First-principles data

Within PBE, B2GaN2P (#156) is found to have a C13 of 72.80 GPa, a C33 of 503.7 GPa, a C44 of 133.1 GPa, an isotropic Poisson ratio (VRH) of 0.252, an empirically estimated Vickers hardness of 17.43 GPa and a v_L (polycrystal) of 9.140 km/s.
A sheet of GeSnTe2 was studied in PBEsol (remark: doubtful), where its electron affinity (EA) equals 3.30 eV.
Within PBEsol, Zr2NiZnAl2 (C2/m) is found to have a DOS within ~0.2 eV of E_F of 0.737 states/eV per atom.
InP2Tl (#160) (biaxial ε_∥ = +1%, (11-20) plane) was studied in MACE-MPA-0+D3(BJ) (machine-learned potential), where its energy relative to the unstrained structure equals 1.637 meV atom⁻¹ and its direction-averaged in-plane stress σ_ip (positive for tension) equals 0.996 GPa.
Within PBE, Mn4P (#221) (remark: not the ground state) is found to have a D_calc of 5.198 g/cc, an average nearest-neighbor distance of 2.334 Å, a unit-cell parameter a of 4.311 Å and an average distance from the P site to its 6 nearest neighbors of 2.155 Å.
Within PBE, Hf3Nb3Al2C4 (P3m1) (at 4 GPa) is found to have a DOS within ~0.4 eV of E_F of 0.310 states/eV per atom.
Within optB88-vdW, HfSiC2 (P3m1) (-1.5% biaxial strain in the (11-20) plane) is found to have an electron band mass of 0.54 mₑ.
ReSe4W (#187) was studied in PBE, where its DOS within ~0.2 eV of E_F equals 0.581 states/eV per atom and its max. atomic spin moment m_s equals 0.023 μ_B.